Calculated properties

r2SCAN+rVV10 gives Sr₂CaBi₂ (P3̄m1, #164) (at 300 K) a frequency at which the normalised accumulated lattice thermal conductivity reaches 50% of 29 1/cm and a frequency at which the normalised accumulated lattice thermal conductivity reaches 90% of 117 1/cm.
r2SCAN predicts that CaAlSiN₃ (P2₁, #4) has a first moment of the normalized calcium partial phonon density of states of 216 1/cm, a first moment of the normalized aluminum partial phonon density of states of 445 1/cm, a first moment of the normalized silicon partial phonon density of states of 527 1/cm and a first moment of the normalized nitrogen partial phonon density of states of 593 1/cm.